[r2SCAN meta-GGA] Mo3Ta2W4 (P4/nmm, tetragonal): E_hull (compound itself excluded from the hull) = 0 meV/atom
[r2SCAN+rVV10] AlCuHgTe4Zn (I-4, tetragonal): E_hull (compound itself excluded from the hull) = -1 meV/atom
[r2SCAN meta-GGA] Al2CS (P-4m2, tetragonal): E_hull (compound itself excluded from the hull) = 48 meV/atom
[r2SCAN meta-GGA] KN2O2Zr3 (R-3m, rhombohedral): E_hull (compound itself excluded from the hull) = 60 meV/atom, total density of states (TDOS) at E_F = 0.31 per eV per atom
[r2SCAN+rVV10] Nb3S3Se (P6_3/m, hexagonal): E_hull (compound itself excluded from the hull) = 42 meV/atom, total density of states (TDOS) at E_F = 0.43 per eV per atom
[r2SCAN meta-GGA] ordered Hf1.5Ti1.5C2Bi (P3m1, trigonal) (remark: with spin-orbit coupling): E_hull (compound itself excluded from the hull) = 42 meV/atom
[r2SCAN meta-GGA] Au4Cd2In (I4/mmm) (remark: with spin-orbit coupling): E_hull (compound itself excluded from the hull) = 55 meV/atom
[r2SCAN meta-GGA] Al3AsO19Y8 (P2_1, monoclinic): E_hull (compound itself excluded from the hull) = 30 meV/atom
[r2SCAN+rVV10] As10Cs3Ga13 (R-3, rhombohedral): E_hull (compound itself excluded from the hull) = 36 meV/atom, cohesive energy = 3.19 eV per atom
[r2SCAN meta-GGA] CaHfN2 (P6_3/mmc, hexagonal): E_hull (compound itself excluded from the hull) = 30 meV/atom
[r2SCAN+rVV10] MoSSe (P3m1, trigonal): E_hull (compound itself excluded from the hull) = 11 meV/atom
[r2SCAN meta-GGA] NiPb3Pt (Pnma, orthorhombic) (remark: with spin-orbit coupling): E_hull (compound itself excluded from the hull) = 89 meV/atom
[r2SCAN meta-GGA] Ca8Gd15AuO32 (C2/m): E_hull (compound itself excluded from the hull) = 100 meV/atom
[r2SCAN meta-GGA] AgPd11ScSm12Sn11 (Amm2, orthorhombic): E_hull (compound itself excluded from the hull) = 28 meV/atom, total density of states (TDOS) at E_F = 0.40 per eV per atom
[r2SCAN meta-GGA] GdCuGe24Si32P5H (P1): E_hull (compound itself excluded from the hull) = 94 meV/atom
[r2SCAN meta-GGA] CuNi12VZn2 (P4/mmm, tetragonal): E_hull (compound itself excluded from the hull) = 26 meV/atom, total density of states (TDOS) at E_F = 0.70 per eV per atom